Calculated properties

When HfZnLaAs3 [P21/m] is calculated with PET-MAD-S 1.6 (machine-learned potential), the incompressibility is 69 GPa.

When AlGa2InSb4 [P-42m] is calculated with HSE06 (remark: doubtful: the result may have an error that comes from the set-up or the analysis), the incompressibility is 53 GPa.